Crystal  Symmetry  Functional  Largest local moment [Bohr magnetons]  Magnetization [T]  Absolute value of the spin polarization at EF [%]  Energy change from FM to the most stable non-FM ordering [meV per magnetic atom]
GdAg6Ge2  I4/mmm  DFT-r2SCAN  7.14  0.00  0.0  -7